At the hybrid DFT (HSE06) level, KTlRhF$_6$ [P312] shows a computed least direct gap of 1.02 eV.
At the DFT (r2SCAN) level, Sc$_3$MnZn$_2$ [P4/mmm] shows a nearest neighbours (Sc–Zn) of 2.89 Å and a nearest neighbours (Sc–Mn) of 2.91 Å.
At the DFT (r2SCAN) level, MgIr2O6 [P321] shows a largest spin moment within a sphere of 0.53 μB.
At the DFT (r2SCAN) level, Pd5Ag2Au5 [C2/m] shows a unscreened plasma energy of free electrons of 5.75 eV, a least unscreened plasma energy over polarisations of 5.35 eV, a plasmonic quality −ε1/ε2 at 633 nm of 0.42, a sunlight absorbed by an opaque piece of 36 %, a daylight through a 10 nm film of 29 % and a width of hyperbolic range of 0.00 eV.
At the DFT (r2SCAN) level, Tb3ONSe2 [C2/m] shows an electron density of states mass of 1.8 m_e, an effective density of conduction states at 300 K of 5.9e+19 per cm³, a distance to the next conduction band of 0.06 eV, a hole mass of 1.2 m_e, a hole density of states mass of 2.0 m_e and an effective density of valence states at 300 K of 7e+19 per cm³.
According to DFT (r2SCAN), MgGa2Ge2 [P-3m1] has an electrons per atom (filled shells, Ga 4s) of 1.1, a band centre from the Fermi level (filled shells, Ga 4s) of -6.91 eV, an electrons per atom (filled shells, Ga 4p) of 1.9, a band centre from the Fermi level (filled shells, Ga 4p) of -4.99 eV, an electrons per atom (filled shells, Ge 4s) of 1.4 and a band centre from the Fermi level (filled shells, Ge 4s) of -8.70 eV.
At the DFT (r2SCAN) level, Y2Rh3Ir2B4 [Fmmm] shows a shear modulus of 107 GPa, a Young's modulus of 275 GPa, a Poisson ratio of 0.28, a density of 10.2 g/cm³, a hydrostatic bulk modulus of 208 GPa and a universal anisotropy index of 0.29.
At the r2SCAN+rVV10 shifted to the HSE06 gap level, C$_8$H$_{18}$N$_{12}$ [P$\bar{1}$] shows a refractive index at 589 nm (at 36° from c) of 1.54, a refractive index at 589 nm (at 23° from a) of 1.74 and a refractive index at 589 nm (at 49° from b) of 1.74.
At the r2SCAN+rVV10 level, K$_2$MgNp$_2$Se$_6$ [C2/m] shows a quadrupole coupling size (Mg) of 1.43 MHz and a highest NQR line (Mg) of 0.426 MHz.
According to r2SCAN+U, Fe$_2$TiV$_3$(PO$_4$)$_6$ [P1] has an elastic constant (C11) of 189 GPa, an elastic constant (C12) of 132 GPa, an elastic constant (C13) of 104 GPa, an elastic constant (C22) of 197 GPa, an elastic constant (C23) of 111 GPa and an elastic constant (C33) of 231 GPa.
According to r2SCAN+U, BaFeSn$_2$F$_8$ [P$\bar{1}$] has an energy of formation of -2.8 eV per atom.
At the DFT (r2SCAN) level, RbLu(NH2)4 [C2/c] shows an electrons per atom (filled shells, N 2p) of 4.4, a band centre from the valence band top (filled shells, N 2p) of -2.82 eV, an electrons per atom (filled shells, H 1s) of 0.4 and a band centre from the valence band top (filled shells, H 1s) of -5.66 eV.